DFT results

Crystal	Symmetry	System	Functional	Remark	Hole mass in HSE06, in the heaviest direction [mₑ]
Be2Ga5P5Se2	Pmn21	-	DFT-HSE06	or more	50
Cu2MgAl3PS5	P-4	carriers: both	DFT-HSE06	or more	50
Mg6ZnAlSbTe7	Pmn21	-	DFT-HSE06	or more	50
ordered Mg0.75Zn0.25O	I4/mmm	carriers: holes	DFT-HSE06	or more	50